{"compound": "CsGeBrI2", "space_group": "P4/mmm, No. 123", "method": "rev-vdW-DF2", "elastic tensor component C13 [GPa]": 9.94, "elastic tensor component C33 [GPa]": 47.20, "elastic tensor component C44 [GPa]": 10.53, "ν (Hill average)": 0.255, "aggregate compressional wave velocity VP [km/s]": 2.935, "transverse elastic wave velocity in the polycrystal [km/s]": 1.683}
{"compound": "ordered CdSe0.8Te0.2", "space_group": "I-4m2, No. 119", "method": "LDA", "elastic tensor component C13 [GPa]": 56.74, "elastic tensor component C33 [GPa]": 66.65, "elastic tensor component C44 [GPa]": 18.93, "ν (Hill average)": 0.400, "aggregate compressional wave velocity VP [km/s]": 3.640, "transverse elastic wave velocity in the polycrystal [km/s]": 1.486}
{"compound": "LaScAl2O6", "space_group": "P-3m1, No. 164", "method": "PBE", "elastic tensor component C13 [GPa]": 144.2, "elastic tensor component C33 [GPa]": 262.9, "elastic tensor component C44 [GPa]": 115.6}
{"compound": "BaPbO2", "space_group": "P4/mmm", "method": "r2SCAN", "elastic tensor component C13 [GPa]": 50.42, "elastic tensor component C33 [GPa]": 170.3, "elastic tensor component C44 [GPa]": 35.98}